At the r2SCAN level, monoclinic Al2In3Sb3As2 [Cm] shows a median energy of optical excitations of 3.654 eV.
At the r2SCAN level, magnesium metasilicate post-perovskite (pressure: 1.5 GPa) shows a median energy of optical excitations of 14.52 eV.
According to OFR2, ScB3N4 [P-43m] (P-42m order) has a median energy of optical excitations of 8.200 eV.
According to PBEsol, inverse perovskite Sr3GeO [Pnma] has a median energy of optical excitations of 1.860 eV.
According to HSE06+BSE, hexagonal silicon(IV) oxide (SiO2) [P6322] (uniaxial ε_[11-20] = -2.4%, ε⊥ = 0) has a median energy of optical excitations of 11.32 eV.
At the r2SCAN level, rhombohedral PtRaCl6 [R-3m] (+1.5% (0001) biaxial strain) shows a median energy of optical excitations of 6.216 eV, a strain energy Es of 0.796 meV atom⁻¹ and an average in-plane stress (σxx + σyy)/2 (tensile > 0) of 0.476 GPa.
According to r2SCAN, trigonal Zn2BaAs2 [P-3m1] (+1% (0001) biaxial strain) has a median energy of optical excitations of 3.515 eV, a strain energy Es of 1.752 meV atom⁻¹ and an average in-plane stress (σxx + σyy)/2 (tensile > 0) of 1.134 GPa.
According to r2SCAN, wurtzite-derived beta-copper(I) gallium oxide (-1.6% uniaxial deformation along [001]) has a median energy of optical excitations of 4.495 eV, a strain energy Es of 1.126 meV atom⁻¹ and an applied uniaxial stress (σ > 0 for tension) of -1.990 GPa.
According to PBEsol, orthorhombic ordered Mg0.5Cd0.5Se [Amm2] (+1% biaxial strain parallel to (100), zero out-of-plane strain) has a median energy of optical excitations of 5.248 eV, a strain energy Es of 0.590 meV atom⁻¹ and an average in-plane stress (σxx + σyy)/2 (tensile > 0) of 0.471 GPa.
At the r2SCAN level, MgB2GeO6 [R-3] (at 4 GPa) shows a median energy of optical excitations of 13.04 eV.
According to PBEsol, cubic RhRb3H6 [Fm-3m] (pressure: 3 GPa) has a median energy of optical excitations of 6.465 eV.
According to LDA, monoclinic PdGeS3 [C2/m] has a median energy of optical excitations of 3.862 eV.
According to r2SCAN, cubic lead(II) titanate has a median energy of optical excitations of 5.723 eV.
According to rev-vdW-DF2, orthorhombic hafnium germanate (HfGeO4) [Cmmm] (-3.6% (100) biaxial strain) has a median energy of optical excitations of 9.367 eV, a strain energy Es of 52.91 meV atom⁻¹ and an average in-plane stress (σxx + σyy)/2 (tensile > 0) of -22.39 GPa.
According to rev-vdW-DF2, 4H-stannic sulfide [P63mc] has a median energy of optical excitations of 4.830 eV.
At the MS2 level, CsPbI3 [Cmcm] (+1.6% biaxial strain in the (001) plane) shows a median energy of optical excitations of 4.836 eV, a strain energy Es of 1.374 meV atom⁻¹ and an average in-plane stress (σxx + σyy)/2 (tensile > 0) of 0.301 GPa.
According to HSE06, orthorhombic ordered Sc0.25Al0.75N [Amm2] (atomic ordering with Amm2 symmetry) has a median energy of optical excitations of 9.061 eV.
At the mBJ level, SrBiO3 [P21/c] (+3% biaxial strain in the (010) plane, other dimensions held) shows a median energy of optical excitations of 3.883 eV.
According to MN15-L, trigonal Ga2AlAg3S6 [P31m] (P31m ordered phase, 67% dissimilar pairs) has a median energy of optical excitations of 5.950 eV.
According to r2SCAN, orthorhombic ytterbium diiodide (YbI2) [Pnnm] (shear strain of +1.8% between the [001] and [100] directions) has a median energy of optical excitations of 7.333 eV, a strain energy Es of 0.367 meV atom⁻¹ and a shear stress τ of 0.161 GPa.
At the r2SCAN level, tetragonal ordered AlAs0.75Sb0.25 [P-4m2] shows a median energy of optical excitations of 4.558 eV.
At the PBEsol level, tetragonal AlYO2S [P4mm] (-3.6% (001) biaxial strain) shows a median energy of optical excitations of 7.730 eV, a strain energy Es of 40.41 meV atom⁻¹ and an average in-plane stress (σxx + σyy)/2 (tensile > 0) of -13.00 GPa.
According to r²SCAN+D3(BJ), trigonal Sn4HfS4Se6 [P3m1] (+2% (0001) biaxial strain) has a median energy of optical excitations of 4.809 eV, a strain energy Es of 8.528 meV atom⁻¹ and an average in-plane stress (σxx + σyy)/2 (tensile > 0) of 2.717 GPa.
According to G0W0+BSE, AgCuBi2O2S2 [P-4m2] has a median energy of optical excitations of 4.247 eV.
At the r²SCAN+rVV10 level, Ge2Bi2S5 [P-3m1] (+2.4% biaxial strain in the (0001) plane, other dimensions held) shows a median energy of optical excitations of 2.948 eV, a strain energy Es of 10.11 meV atom⁻¹ and an average in-plane stress (σxx + σyy)/2 (tensile > 0) of 2.911 GPa.
At the r2SCAN level, calcite-type gallium orthoborate [R-3c] (cell parameters taken from IrBO3) shows a median energy of optical excitations of 11.14 eV.
At the HSE06+BSE level, α-tellurium(IV) oxide (+3% (001) biaxial strain) shows a median energy of optical excitations of 5.594 eV.
At the r²SCAN+rVV10 level, trigonal MgGeIn2O5 [P3m1] shows a median energy of optical excitations of 6.115 eV.
According to PBEsol, orthorhombic In2BiLaO6 [Pmn21] has a median energy of optical excitations of 6.336 eV.
According to PBEsol, rhombohedral ScSiO [R-3m] (cell parameters taken from YSiO) has a median energy of optical excitations of 2.928 eV.
According to r2SCAN, tetragonal ordered CdS0.8Se0.2 [I4/m] (+1% uniaxial deformation along [001]) has a median energy of optical excitations of 4.843 eV, a strain energy Es of 0.550 meV atom⁻¹ and an applied uniaxial stress (σ > 0 for tension) of 0.990 GPa.
At the revTPSS level, trigonal GaIn6ScN8 [P3m1] shows a median energy of optical excitations of 4.116 eV.